Formula, System, Method, Remark, +1/0 trap level above the valence band edge of 4H-SiC [eV], 0/-1 trap level above the valence band edge of 4H-SiC [eV]
an O vacancy with added F near the interface of SiO2 on the polar faces of 4H-SiC, "5.0 Å into the amorphous SiO2 from interface 1, the Si face, (0001), of 4H-SiC against SiO2", TASK, one site in one model; the same calculation in HSE06 missed its lab check, 2.20, 2.63